Calculated properties

gas-phase reaction TaCpCl4 → TaCpCl3 + Cl by PBE0-D3(BJ) -> Ta-Cl bond distance to the departing ligand in the reactant complex 2.348 Å, total bond order to the leaving ligand (Wiberg-Mayer analysis) 0.89, relaxed force constant of the breaking bond 176 N/m, QTAIM charge of the leaving ligand in the reactant -0.58 e, electronic dissociation energy to unrelaxed fragments 431 kJ/mol